DFT results

| formula | space group | system | functional | result | measured |
|---|---|---|---|---|---|
| tetragonal VWO$_{5}$ | P4/n | - | PET-OMat-S (machine-learned potential) | c$_{44}$ 9.55 GPa; largest normal-mode wavenumber at the simulation cell's Brillouin-zone center 976.8 cm-1; ν$_{H}$ 0.282; aggregate compressional wave velocity V$_{P}$ 3.474 km s⁻¹; S-wave velocity of the polycrystalline material 1.913 km s⁻¹; Debye characteristic temperature from elastic data 257.0 K | - |
| Ta4MoSe10 | Cm | neutral Ta vacancy (site 1 of 4), 45-atom cell | r²SCAN-L | DOS within ~0.4 eV of E$_{F}$ 0.532 states/eV per atom | - |
| hexagonal SrO(10$\bar{1}$1) surface | P6$_{3}$/mmc | 14.9 Å thick film | r²SCAN+SOC | CBM depth below vacuum 2.4 eV | SrO (Fm-3m): electron affinity 1 eV |
| triclinic ordered Ba$_{2}$VSe$_{2.5}$S$_{1.5}$ | P1 | - | r²SCAN | theoretical density 4.537 g cm⁻³; average nearest-neighbor distance 2.544 Å; lattice parameter along the a axis 6.819 Å; b lattice parameter 7.081 Å; lattice parameter c 9.143 Å; mean S NN distance 2.187 Å | - |
| monoclinic AuAgS$_{4}$ | P2/c | - | LC-ωPBE | optical transition energy (median) 9.706 eV | - |
| CoPd2 | Immm | (001) surface, 12.1 Å film | PBEsol+SOC | DOS within ~0.2 eV of E$_{F}$ 1.106 states/eV per atom; largest local spin magnetic moment μ$_{spin}$ 2.054 Bohr magnetons; highest atom-resolved orbital moment m$_{L}$ in absolute value 0.089 Bohr magnetons | - |
| rhombohedral NaLi$_{2}$BiBr$_{6}$ | R3 | neutral missing Br atom (site 2 of 2), cell size N$_{atoms}$ = 40 | r²SCAN | computed maximum gap around the Fermi energy 1.720 eV; computed energy of the lowest unoccupied state relative to the highest occupied state 1.352 eV | - |
| ScHfNi | - | (001) film, slab thickness of about 8 Å, indexed in the ordered cell, Sc atoms nearest the surface replaced with Lu | HSE | computed E$_{gap}$ 0.0 eV | - |
| monoclinic Ga$_{2}$AlAsSb$_{2}$ | Pm | Zn incorporated on the Ga sublattice (site 1 of 4), 1 of 8 replaced | r²SCAN | lattice parameter along the a axis 7.358 Å; b lattice parameter 4.189 Å; lattice parameter c 10.41 Å; average nearest-neighbor distance at the 4-coordinate dopant site 2.583 Å; ΔV$_{atom}$/V$_{atom}$ -0.496 % | - |
| ZrCrGe | P31m | - | GGA-PBEsol | DOS within ~0.4 eV of E$_{F}$ 0.597 states/eV per atom; spin polarization near E$_{F}$ 0.94 %; largest local spin magnetic moment μ$_{spin}$ 1.742 Bohr magnetons | - |
| rhombohedral LaFAt$_{2}$ | R3m | - | r²SCAN+D3(BJ) | lattice parameter along the a axis 4.319 Å; lattice parameter c 24.53 Å | - |
| tetragonal YBiO$_{2}$I$_{2}$ | P4mm | - | MACE-MPA-0+D3(BJ) (machine-learned potential) | E$_{f}$ -2.2 eV/atom | - |
| tetragonal CoAl$_{2}$ | P4/mmm | neutral N at an interstitial site, cell size N$_{atoms}$ = 24 | r²SCAN | DOS within ~0.4 eV of E$_{F}$ 0.329 states/eV per atom | - |
| cubic Sc$_{6}$Al$_{2}$N | Fm$\bar{3}$m | Pb incorporated on the Al sublattice, 1 of 8 replaced | r²SCAN | energy of substitution -0.3 eV | - |
| rhombohedral CaHfN$_{2}$(11$\bar{2}$0) surface | R$\bar{3}$m | 11.4 Å thick film | r²SCAN+D3(BJ) | E$_{vac}$ − E$_{VBM}$ 3.2 eV | - |
| hexagonal AuAl | P$\bar{6}$m2 | - | WC | DOS within ~0.4 eV of E$_{F}$ 0.294 states/eV per atom | - |